According to PBE, GaIn₂Te₂S₂ in Pm, monoclinic has a mean shortest distance from In to any other atom of 2.682 angstrom.

According to r²SCAN, In₂AlNP₂ in Pm, monoclinic has a mean shortest distance from In to any other atom of 2.286 angstrom and a mean shortest distance from Al to any other atom of 2.003 angstrom.